Simulation summary

| crystal | system | theory | remark | computed change in the band gap from the dopants' lattice strain alone [eV] |
|---|---|---|---|---|
| Si (Fd-3m) with Be on 1.56% of the Si sites (7.7×10²⁰ cm⁻³) | periodic array of neutral dopants, at the undoped r2SCAN lattice | DFT-r2SCAN | not checked against measurements | -0.009 |